DFT results

Calculations on Mo(C6H6)2 adsorbed on a full inhibitor layer of bis(dimethylamino)dimethylsilane (bound by SiMe2(NMe2)2 → SiC4H12N* + C2H6N*; 1.3 per nm²), less one molecule per cell, on clean tungsten (110) surface (1.48 nm² surface unit cell) with r²SCAN+rVV10 yield a minimum C(molecule)–W(surface) distance of 2.18 Å, a minimum Mo(molecule)–W(surface) distance of 2.36 Å, a height of the precursor Mo atom above the topmost heavy atom of the undisturbed layer of -1.6 Å and an adsorbate net charge from Bader analysis of -2.17 e.